r2SCAN meta-GGA gives a neutral O monovacancy (V_O) (5-fold site) in Ba2LuBiO6 (C2/m) (30-atom simulation cell) a mean outward shift of the defect site's first shell of neighbours of 0.018 Å and a largest shift of a host atom of 0.265 Å.